Formula	Space group	System	Method	Remark	Calculated Eg [eV]
ZnAgPtSc	#216	(1 1 0)-oriented surface, 4.5 Å slab	DFT-HSE06	-	0.00
PtFe3	#139	(1 0 0)-oriented surface, 3.7 Å slab	HISS	-	0.00
Cs2CuAuCl6	I4/mmm	-	MS0	doubtful: the result may owe much to the strain of another method's geometry	0.91
Nb2MoS6	-	sheet	DFT-PBEsol	-	0.00